non-crystalline InGaZnO4 formed by cooling at 270 kelvin per picosecond, O atom (bonded to 1 In, 1 Ga and 1 Zn at 1.82 to 2.11 Å), pristine, quenched model 7
functional: r2SCAN
remark: such values missed their lab check; a learned potential made the glass
quadrupole coupling C_Q of ¹⁷O: 3.94 MHz
field-gradient asymmetry η: 0.46